Simulation summary

- Cu2Au3 (space group R-3m, no. 166): r²SCAN density of states within about 0.2 eV of the Fermi energy 0.289 states/eV per atom, shear modulus (VRH average) 22.52 GPa, aggregate Young's modulus Y (VRH) 64.34 GPa, single-crystal elastic constant C11 199.0 GPa, single-crystal elastic constant C12 144.7 GPa, single-crystal elastic constant C13 123.4 GPa
- CuBC4N4 (space group P-43m, no. 215): PBEsol Voigt-Reuss-Hill Poisson ratio ν_VRH 0.451, aggregate compressional wave velocity VP 6.543 km s⁻¹, aggregate shear-wave velocity VS 1.958 km s⁻¹, Debye temperature from elastic wave velocities 266.0 K